Computed values

Rb2Ti(IO3)6 [R-3] by r2SCAN → Rb RMS displacement per axis at 0 K 0.052 Å, Ti RMS displacement per axis at 0 K 0.043 Å, I RMS displacement per axis at 0 K 0.037 Å, O RMS displacement per axis at 0 K 0.067 Å
CuCrF6 [R-3, No. 148] by r2SCAN+U → Cu RMS displacement per axis at 0 K 0.037 Å, Cr RMS displacement per axis at 0 K 0.038 Å, F RMS displacement per axis at 0 K 0.060 Å